Within DFT-LDA, monoclinic (P21/c) Hf0.5Zr0.5O2 with Sb on 6.25% of the cation sites and compensating vacancies on 1.56% of the O sites (stress-free, one quasi-random Hf15Zr15Sb2O63 cell) (remark: not checked against measurements) is found to have a minimum pseudocubic lattice parameter of 5.077 Å, an intermediate pseudocubic lattice parameter of 5.184 Å and a long-axis lattice parameter of the pseudocubic cell of 5.238 Å.
Within ωB97M-V//ωB97X-D3(BJ), gaseous Ta(NtBu)(NMe2)3 (name: (tert-butylimido)tris(dimethylamido)tantalum) (remark: not checked against measurements; the ion is at best metastable) is found to have an electron affinity (adiabatic) of -0.32 eV and a vertical photodetachment energy of the anion of 0.70 eV.
the reaction RhCp(CO)2* → Rh(cyclo[CCHCHCHCH])(CO)2* + H* on Rh(211) was studied in optB88-vdW//rev-vdW-DF2 (remark: the same calculation in rev-vdW-DF2 missed its lab check; the barrier may be too low, as DFT didn't follow the whole path; it probably has a faster way to split), where its ETS relative to the gas-phase reactant equals -4.08 eV.
Within vdW-DF2, N adatom on clean Ta(110) (coverage 0.81 per nm²) (remark: the same calculation in r2SCAN+rVV10 missed its lab check) is found to have an E_ads (negative for stable adsorption) of -7.75 eV and an adsorption energy with respect to 1/2 N2(g) of -2.63 eV.
A C atom (in C9H24HfN3; bonded to 3 H and C; one of 3 alike) of the adsorbed product of the step O-H* + Hf(NEtMe)4 → O-Hf(NEtMe)3* + HNEtMe on surface-hydroxylated m-HfO2(-111) (2.3 OH_t and 2.3 OH_br per nm²) (coverage 0.76 per nm²) was studied in r2SCAN+rVV10 (remark: the product may have lower forms), where its C-H bond distance equals 1.09 Å, its C-C bond distance equals 1.53 Å and its perpendicular height above the outermost heavy atom of the adsorbate-free substrate equals 3.6 Å.
Within PBE0-D3(BJ)//ωB97X-D3(BJ), the gas-phase silylation Ru(CH3)Cp(CO)2 + SiH4 → Ru(SiH3)Cp(CO)2 + CH4 (remark: not checked against measurements; part of the path wasn't followed, so the barrier may be higher) is found to have a ΔH‡(298 K) relative to separated reactants on the singlet surface of 136.4 kJ mol⁻¹.
The reaction Ni(CH3)2* → Ni(CH3)2(g) at the added Ni atom (originally bonded to 4 Cl) on NiCl2(10-14) surface with one added formula unit of NiCl2 (1.44 nm² cell) was studied in r2SCAN+rVV10 (remark: not checked against measurements; another spin state is close in energy), where its E_des(etch product) equals 1.95 eV.
An In atom (bonded to 5 O; 2.82 Å from the defect) at interstitial H (charge -1; as a hydroxyl; nearest metals In at 2.6 Å, In at 2.7 Å, In at 2.8 Å, In at 2.9 Å and In at 3.0 Å) in a-In2O3 was studied in LAK on r2SCAN geometries (remark: such values missed their lab check, which had only other elements; a learned potential made the glass; metals trap two of the electrons, and in HSE06 such forms are almost never as stable as charge +1; includes a lasting rearrangement of the glass), where its C_Q (e²qQ/h) of ¹¹⁵In equals 208 MHz.
CH3CH2CH2CH2(a) → CH3CH2CH2CH(a) + H(a) on the Ru(10-15) facet was studied in rev-vdW-DF2, where its transition-state C–H bond length for the bond being broken equals 1.62 Å, its transition-state imaginary-mode wavenumber with immobile slab atoms, sign dropped equals 852 1/cm, its transition-state net Bader charge of the adsorbate equals -0.30 e and its ZPE correction to the forward barrier equals -0.10 eV.
Within rev-vdW-DF2, the reaction SiH3SiH2* → SiH3* + SiH2* on Si-terminated PtSi(011) (axes b < a < c) (remark: not checked against measurements) is found to have a reaction energy at infinite separation of the adsorbed species of -0.44 eV.
polar orthorhombic (Pca21) HfO2 with Ca on 3.12% of the cation sites and compensating vacancies on 1.56% of the O sites ((111) film at -1% biaxial strain, one quasi-random Hf31CaO63 cell) was studied in r2SCAN+rVV10, where its cell volume per cation equals 32.91 Å^3, its avg. polar displacement of anions vs. ideal fluorite lattice sites equals 0.283 Å and its average in-plane normal stress, (σ1 + σ2)/2, tension positive equals -3.9 GPa.
Within PBEsol on rescaled r2SCAN geometries, an interstitial H atom in cubic trinickel silicide (Ni3Si) (Pm-3m, #221) (under 1 bar of H2, if no compound forms) (remark: not checked against measurements) is found to have a base-10 logarithm of the solid solubility of hydrogen at 800 °C in atoms per matrix atom of -2.6.
Within PBEsol + Landauer transport, the a fault with a vector of about [0.67 -0.33 0.16], which began as the Al-rich antiphase boundary on (1 1 1) with displacement vector 1/2[1 -1 1] in CsCl-type IrAl (remark: the same calculation in r2SCAN missed its lab check on pure metals' clean boundaries; it slid to another displacement vector as it relaxed; may not be converged) is found to have an AR of 4.77 fΩ m², an average electron reflection coefficient of 60.9 % and a Landauer G/A of 0.1278 ×10¹⁵ S/m².
wurtzite AlN with Mg on 8.33% of the cation sites and Ta on 4.17% of the cation sites (stress-free, one quasi-random Al42Mg4Ta2N48 cell, lowest unconstrained path found for polarization reversal in 48 formula units) was studied in DFT (PBEsol) (remark: not checked against measurements), where its ferroelectric switching barrier equals 80.8 meV per formula unit.
hydrogen interstitial near the heterointerface of an amorphous Hf0.5Zr0.5O2 film on amorphous SiO2 (4.5 Å into the amorphous Hf0.5Zr0.5O2 from interface 1, bonded to 1 O at charge +2, bonded to 1 Hf + 1 Zr at charge -2) was studied in HSE06 hybrid DFT (remark: one site in one model; its depth differs with its charge), where its spin-only total magnetic moment of the supercell, charge state -1 equals 0.00 Bohr magnetons, its length of the shortest bond formed by the H atom, with Zr, charge state -1 equals 1.972 Å and its partial charge of the hydrogen atom from intrinsic atomic orbitals, charge state -1 equals -0.26 e.
Within transition-state theory on optB88-vdW//r2SCAN+rVV10 (no better than guessing on published processes), the initial uptake of tetrakis(dimethylamido)hafnium with no inhibitor on bare NiAl(110) versus amorphous HfO2 with 6.7 OH per nm² (precursor at 10 Pa) (remark: r2SCAN+rVV10 missed its lab check on sticking probabilities; first steps on ideal surfaces, not a film's selectivity; one patch of a glass that a learned potential made; this approach missed its lab check on selectivity; uptake on NiAl(110) may be too high) is found to have a lg of the uptake rate on NiAl(110) relative to that on HfO2, at 150 °C of 0.0, a lg of the uptake rate on NiAl(110) relative to that on HfO2, at 250 °C of 0.0 and a lg of the uptake rate on NiAl(110) relative to that on HfO2, at 350 °C of -0.5.